Simulation summary

Task: estimate the r2SCAN+rVV10 result for P-6m2 LiPd(0001) on P3121 GaPO4(0001), fit 2.
Answer: shortest film–substrate distance 1.83 Å and interface dipole -0.657 eV

Task: estimate the r2SCAN+rVV10 result for a SiTe2 (0001)/CaCO3 (0001) stack (remark: this method failed a lab check: work of separation).
Answer: work of separation W_sep 0.212 J/m²

Q: What does r2SCAN+rVV10 give for a LaH2 (110)/GaSe (0001) [P6_3/mmc] stack (remark: this method failed a lab check: work of separation)?
A: The work of separation W_sep is 0.618 J/m².

Task: estimate the r2SCAN+rVV10 with HSE06 band edges result for Pnma GdScO3(001) on F-43m InSb(110) (remark: 4f levels left out).
Answer: hole barrier from GdScO3 into InSb -2.95 eV and electron barrier from InSb into GdScO3 3.25 eV

Task: estimate the r2SCAN+rVV10 result for I4/mmm MoSi2(001) on R-3m CuAlO2(01-12).
Answer: shortest film–substrate distance 1.72 Å and interface dipole 0.464 eV

Task: estimate the r2SCAN+rVV10 with HSE06 band edges result for P63/mmc Tc(0001) on P63/mmc Li3As(0001) (remark: this method failed a lab check: a barrier's change between two metals on one substrate).
Answer: electron Schottky barrier -0.399 eV and hole Schottky barrier 1.48 eV

Q: What does HSE06 + spin-orbit coupling give for GaAs/In0.75Ga0.25P on GaAs(001)?
A: The electron barrier from GaAs into In0.75Ga0.25P is -0.0551 eV, the hole barrier from GaAs into In0.75Ga0.25P is 0.366 eV, the calculated band gap of GaAs is 1.30 eV and the calculated band gap of In0.75Ga0.25P is 1.61 eV.

Task: estimate the r2SCAN+rVV10 with HSE06 band edges result for Fm-3m Ag(111) on Pmn21 Ag3AsS4(010) (remark: this method failed a lab check: a barrier's change between two metals on one substrate).
Answer: electron Schottky barrier 0.479 eV and hole Schottky barrier 1.11 eV

Q: What does r2SCAN+rVV10 give for an IrGe4 (10-11)/Al (100) stack?
A: The work of separation W_sep is 1.69 J/m², the shortest film–substrate distance is 2.45 Å and the contact potential across the interface is 0.362 eV.

Q: What does r2SCAN+rVV10 give for a SrAgP (0001)/WSe2 (0001) stack?
A: The work of separation W_sep is 0.627 J/m², the shortest film–substrate distance is 3.09 Å and the interface dipole is -2.06 eV.

Q: What does r2SCAN+rVV10 give for an YB2 (11-20)/HfMo2 (100) stack?
A: The work of separation W_sep is 4.12 J/m², the shortest film–substrate distance is 2.16 Å and the contact potential across the interface is -0.696 eV.

Task: estimate the r2SCAN+rVV10 result for the interface between CuAu (101) and Mg-terminated KMgF3 (001).
Answer: interface spacing 2.48 Å

Q: What does r2SCAN+rVV10 with HSE06 band edges give for Fm-3m NaI(100) on P212121 Ag2GeO3(001)?
A: The hole barrier from NaI into Ag2GeO3 is -0.726 eV and the electron barrier from Ag2GeO3 into NaI is 2.50 eV.

Q: What does r2SCAN+rVV10 give for a Co2MnSi (111)/BAs (111)B stack (remark: this method failed a lab check: work of separation)?
A: The work of separation W_sep is 3.67 J/m².

Q: What does r2SCAN+rVV10 give for a MgH2 (110)/BaSe3 (100) stack?
A: The work of separation W_sep is 0.588 J/m², the shortest film–substrate distance is 1.51 Å and the interface dipole is -0.417 eV.

Task: estimate the r2SCAN+rVV10 result for a CaO (100)/InSe (0001) [P6_3/mmc] stack.
Answer: work of separation W_sep 0.352 J/m², shortest film–substrate distance 3.18 Å and interface dipole -0.290 eV